DFT results

* α-cristobalite SiO2(101) surface with 4.9 Si-H groups per nm², (1-ethyl-1,4-cyclohexadiene)(ethylbenzene)ruthenium adsorbed, 1.63 nm² supercell: r2SCAN+rVV10 shortest distance from the molecule's H to the surface's Si 2.95 Å, maximum Ru-C bond elongation upon adsorption 3 %, q_Bader of the adsorbed molecule 0.00 e